Simulation summary

Within HISS, YPt2Zn (space group P4/mmm) (remark: without LO-TO splitting) is found to have a top optical phonon of 213 cm-1.
orthorhombic GaRe5 (space group Cmmm) (+3% biaxial strain in the (100) plane, other dimensions held) was studied in DFT (r2SCAN), where its lowest optical phonon at the zone centre (negative if imaginary) equals 23.23 cm⁻¹.
When PtS2 (P-3m1) at ambient pressure is measured, the band gap is 0.95 eV (layer-type structure). 1T-platinum disulphide (space group P-3m1) (at 1.5 GPa) was studied in QSGW, where its calculated band gap equals 0.75 eV.
chalcopyrite-type CuPN2 (+2.4% uniaxial strain along [001]) was studied in DFT-PBEsol (remark: doubtful: two programs disagree under PBEsol), where its mean lattice thermal conductivity at 300 K equals 15.43 W/(m K), its lattice thermal conductivity across the c axis at 300 K equals 14.24 W/(m K) and its mean lattice thermal conductivity at 300 K with a single isotope of each element equals 15.51 W/(m K).
Within DFT-PBEsol, tetragonal Zn2Cd3Te5 (space group I-4m2) (remark: doubtful) is found to have a mean electronic relative permittivity of 9.108 and a long-wavelength refractive index (mean over directions) of 3.018.
tetragonal dizirconium silicide (space group I4/mcm) (+1.6% biaxial strain in the (001) plane) was studied in DFT (r2SCAN), where its lowest optical phonon at the zone centre (negative if imaginary) equals 145.9 cm⁻¹.
Within DFT-PBEsol, orthorhombic Al5TaTi2 (space group Pmmm) is found to have a lowest optical phonon at the zone centre (negative if imaginary) of 143.1 cm⁻¹, an electron-phonon coupling constant λ of 0.235 and an electrons' mean free path at 300 K of 11.28 nm.
Within DFT-PBEsol, tetragonal Pd4Mn4Ge (space group I4/mmm) (remark: not the ground state; without LO-TO splitting) is found to have a top optical phonon of 249 cm-1.
Within DFT (LDA), monoclinic AuFeMnC (space group P2/m) is found to have a density of states within about 0.4 eV of the Fermi level of 0.698 states/eV per atom, a spin polarisation near the Fermi level of -41.45 % and a largest spin moment on one atom of 2.330 μB.
Within rVV10, orthorhombic SbN2F5 (space group Immm) is found to have a lowest optical phonon at the zone centre (negative if imaginary) of 44.56 cm⁻¹.
trigonal Sn3Mg3S4Se2 (space group P3m1) was studied in DFT-PBEsol, where its bulk modulus equals 63 GPa.
PdPt7Si4 (space group I-42m) was studied in PET-OMat-S (machine-learned potential), where its lowest optical phonon at the zone centre (negative if imaginary) equals 78.52 cm⁻¹.
trigonal Al8Ca3Ba (space group P3m1) was studied in DFT (r2SCAN), where its phonon-limited resistivity at 300 K equals 29.0 μΩ cm.
LaInSiSn (space group Pmmm) was studied in r2SCAN+SOC, where its density of states within about 0.2 eV of the Fermi level equals 0.475 states/eV per atom and its mean Fermi velocity equals 7.337 10⁵ m/s.
MnAl (space group P4/mmm) (at 15 GPa) was studied in hybrid DFT (HSE06), where its calculated band gap equals 0.00 eV.
hexagonal InWTiC (space group P-6m2) was studied in DFT (LDA), where its energy of formation equals -0.43 eV/atom.
Within DFT (LDA), orthorhombic dinickel silicide (space group Pmmn) (on the lattice of Ni2Ge) is found to have a density of states within about 0.2 eV of the Fermi level of 0.392 states/eV per atom.
Within r2SCAN+D3(BJ), monoclinic ThSe2Cl2 (space group C2/m) (+3% biaxial strain in the (001) plane) is found to have a volume of 30.7 Å³/atom.
rhombohedral YCd2AsO6 (space group R3) was studied in DFT (LDA), where its energy of formation equals -2.12 eV/atom.
Within DFT-PBEsol, monoclinic Cd2Cu2Ba2S5 (space group C2/m) (+2% uniaxial strain along [001]) is found to have a lowest optical phonon at the zone centre (negative if imaginary) of 34.47 cm⁻¹.
cubic MoCs2Br6 (space group Fm-3m) was studied in DFT (r2SCAN), where its calculated band gap equals 0.00 eV.
Within MACE-MPA-0 (machine-learned potential), La2In2SiGe3 (space group P3m1) is found to have a transverse speed of sound in a polycrystal of 1.761 km/s and an elastic Debye temperature of 201.8 K.
monoclinic Hg8S6TeSe (space group Pm) was studied in r2SCAN+D3(BJ)-ATM, where its energy of formation equals -0.24 eV/atom.
rhombohedral HfLa2MgO6 (space group R-3) (on the lattice of MgLa2GeO6) was studied in r2SCAN+D3(BJ), where its static permittivity equals 26.4.
Within hybrid DFT (HSE06), orthorhombic CuPt5 (space group Cmmm) is found to have a calculated band gap of 0.00 eV.
Within DFT-PBEsol, NbPtPd4 (space group P2/m) is found to have a density of states within about 0.4 eV of the Fermi level of 0.705 states/eV per atom.
Mo3WN8 (space group P-6m2) was studied in DFT-PBEsol (remark: doubtful: two programs disagree under PBEsol), where its energy of formation equals -0.50 eV/atom.
tetragonal Mo3NbTa2 (space group P4/mmm) was studied in PET-OMat-S (machine-learned potential), where its volume equals 16.9 Å³/atom.
tetragonal CuRh2Mg3 (space group P4/mmm) was studied in PET-OMAD-S (machine-learned potential), where its shear modulus (Hill average) equals 53.44 GPa, its Young's modulus (Hill average) equals 136.4 GPa, its elastic constant C11 equals 145.7 GPa, its elastic constant C12 equals 84.95 GPa, its elastic constant C13 equals 74.24 GPa and its elastic constant C33 equals 155.7 GPa.
Within rev-vdW-DF2, monoclinic ZrHfS2Se2 (space group Cm) (+3% uniaxial strain along [010]) is found to have an energy relative to the unstrained cell of 7.285 meV/atom and a uniaxial stress, positive in tension of 3.294 GPa.
Within PET-OMAD-S (machine-learned potential), orthorhombic AlTaHf2C4 (space group Pmmm) is found to have a shear modulus (Hill average) of 164.7 GPa, a Young's modulus (Hill average) of 402.1 GPa, a Poisson's ratio (Hill average) of 0.221, a longitudinal speed of sound in a polycrystal of 6.421 km/s, a transverse speed of sound in a polycrystal of 3.843 km/s and an elastic Debye temperature of 562.3 K.
rhombohedral Ti2Pt2GePb (space group R3m) was studied in rSCAN, where its volume equals 19.1 Å³/atom.